Simulation summary

Task: estimate the HSE result for Ir<sub>4</sub>Co<sub>4</sub>RhHf<sub>3</sub> in P2/m.
Answer: density of states within about 0.4 eV of the Fermi level 0.279 states/eV per atom, spin polarisation near the Fermi level -44.83 % and largest spin moment on one atom 2.072 μB